Calculated properties

When trigonal Li₂SiF₆ (lithium hexafluorosilicate) (No. 150) is calculated with r²SCAN, the lowest optical phonon at the zone centre (negative if imaginary) is 94.26 cm⁻¹, the mean electronic relative permittivity is 1.929, the long-wavelength refractive index (mean over directions) is 1.389 and the birefringence (extraordinary less ordinary index) is -0.007.
When rhombohedral Au₃TeO₃F₃ (No. 146) is calculated with GGA-PBEsol, the lowest optical phonon at the zone centre (negative if imaginary) is -121.0 cm⁻¹.
We ran SevenNet-0 (machine-learned potential) on rhombohedral barium platinum oxide Ba₆Pt₅O₁₅ (No. 155) and found that its lowest optical phonon at the zone centre (negative if imaginary) is 27.22 cm⁻¹.
We ran CHGNet 0.3.0+D3(BJ) (machine-learned potential) on C2H5N7O4 (P21/c) (at 1.5 GPa) (remark: doubtful: it relaxed to a cell whose proportions differ from the given one's by over 8%) and found that its lowest optical phonon at the zone centre (negative if imaginary) is 29.93 cm⁻¹.
When cubic CaSi₂ (calcium disilicide) (No. 212) is calculated with r²SCAN, the lowest optical phonon at the zone centre (negative if imaginary) is 74.30 cm⁻¹.
When tetragonal intermetallic Pd₂AgCu₃ (No. 123) is calculated with MACE-MPA-0 (machine-learned potential), the lowest optical phonon at the zone centre (negative if imaginary) is 96.43 cm⁻¹.
When trigonal Hf₂SSe₃ (No. 156) is calculated with rev-vdW-DF2, the lowest optical phonon at the zone centre (negative if imaginary) is 22.38 cm⁻¹.
When BaSr2Lu2O6 (I4/mmm) is calculated with GGA-PBEsol, the lowest optical phonon at the zone centre (negative if imaginary) is -70.38 cm⁻¹, the mean electronic relative permittivity is 4.109, the long-wavelength refractive index (mean over directions) is 2.027 and the birefringence (extraordinary less ordinary index) is 0.060.
We ran GGA-PBEsol on tetragonal intermetallic TiMo₂Al₂ (No. 127) and found that its lowest optical phonon at the zone centre (negative if imaginary) is 39.76 cm⁻¹.
We ran GGA-PBEsol on CrSO4 (C2/c) and found that its lowest optical phonon at the zone centre (negative if imaginary) is 102.0 cm⁻¹, its onset of strong absorption (10 per μm) is 4.850 eV, its reflectance at 589 nm is 11.55 %, its refractive index at 589 nm is 1.993, its extinction coefficient at 589 nm is 0.236 and its refractive index at 193 nm is 1.754.
When rhombohedral manganese titanium gallium sulfide Mn₂Ti₃GaS₈ (No. 166) is calculated with MACE-MPA-0 (machine-learned potential) (remark: not the ground state), the lowest optical phonon at the zone centre (negative if imaginary) is 51.68 cm⁻¹.
When monoclinic C₄H₁₂Br₄CuN₂ (No. 15) is calculated with HSE06+D3, the lowest optical phonon at the zone centre (negative if imaginary) is 16.23 cm⁻¹.
When tetragonal intermetallic Mo₃Al₄ (No. 139) is calculated with SevenNet-l3i5 (machine-learned potential), the lowest optical phonon at the zone centre (negative if imaginary) is 66.74 cm⁻¹.
When orthorhombic magnesium cadmium zinc telluride MgCd₂ZnTe₄ (No. 25) is calculated with PET-OMAD-S (machine-learned potential), the lowest optical phonon at the zone centre (negative if imaginary) is 34.58 cm⁻¹.
We ran MACE-MPA-0 (machine-learned potential) on monoclinic titanium aluminum carbide Ti₂Al₂C₃ (No. 12) and found that its lowest optical phonon at the zone centre (negative if imaginary) is 110.9 cm⁻¹.
When tetragonal intermetallic FeNi₄Zn₂Sn (No. 123) is calculated with GGA-PBEsol (remark: not the ground state), the lowest optical phonon at the zone centre (negative if imaginary) is 102.9 cm⁻¹.
We ran GGA-PBEsol on tetragonal intermetallic LaAu₄Zn₃ (No. 123) and found that its lowest optical phonon at the zone centre (negative if imaginary) is 24.73 cm⁻¹.
When HfCuGa (P-62m) is calculated with HSE, the lowest optical phonon at the zone centre (negative if imaginary) is 92.61 cm⁻¹.
We ran HSEsol+SOC on AuCuGaAl (F-43m) and found that its lowest optical phonon at the zone centre (negative if imaginary) is 73.56 cm⁻¹.
When Ga2AlAs3 (I-4m2) (+2.4% biaxial strain in the (001) plane, other dimensions held) is calculated with GGA-PBEsol, the lowest optical phonon at the zone centre (negative if imaginary) is 74.83 cm⁻¹.
When Sr2Ir (I4/mcm) is calculated with PET-OMAD-S (machine-learned potential), the lowest optical phonon at the zone centre (negative if imaginary) is -61.83 cm⁻¹.
We ran MACE-MPA-0 (machine-learned potential) on monoclinic Zn₄Cd₂Sc₈AlMg (No. 10) and found that its lowest optical phonon at the zone centre (negative if imaginary) is 48.60 cm⁻¹.
We ran HSE on Y3Tl (Pm-3m) and found that its lowest optical phonon at the zone centre (negative if imaginary) is 79.48 cm⁻¹.
We ran MACE-MPA-0 (machine-learned potential) on C6H28N6S6Si2 (P-1) and found that its lowest optical phonon at the zone centre (negative if imaginary) is 36.05 cm⁻¹.